Simulation summary

the calcium silver arsenide CaAgAs (P-62m) was studied in PET-OMAD-S (machine-learned potential), where its ΔH_f equals -0.81 eV atom⁻¹.